Calculated properties

1. Sr6In2Ga (Fmmm): r²SCAN states at the Fermi level per eV per atom of its element (Sr 4d) 0.58, states at the Fermi level per eV per atom of its element (In 5s) 0.048, states at the Fermi level per eV per atom of its element (In 5p) 0.62, states at the Fermi level per eV per atom of its element (Ga 4s) 0.033, states at the Fermi level per eV per atom of its element (Ga 4p) 0.76
2. FeCoRh4Ga2 (P4/mmm): r²SCAN states at the Fermi level per eV per atom of its element (Fe 3d) 0.073, states at the Fermi level per eV per atom of its element (Co 3d) 0.63, states at the Fermi level per eV per atom of its element (Rh 4d) 0.11, states at the Fermi level per eV per atom of its element (Ga 4s) 0.014, states at the Fermi level per eV per atom of its element (Ga 4p) 0.065
3. Sc2Pd6B (P4/mmm): r²SCAN states at the Fermi level per eV per atom of its element (Sc 3d) 0.36, states at the Fermi level per eV per atom of its element (Pd 4d) 0.25, states at the Fermi level per eV per atom of its element (B 2p) 0.72
4. PrPdSb2 (P4/nmm): r²SCAN+rVV10 states at the Fermi level per eV per atom of its element (Pr 5d) 0.70, states at the Fermi level per eV per atom of its element (Pd 4d) 0.52, states at the Fermi level per eV per atom of its element (Sb 5s) 0.030, states at the Fermi level per eV per atom of its element (Sb 5p) 0.55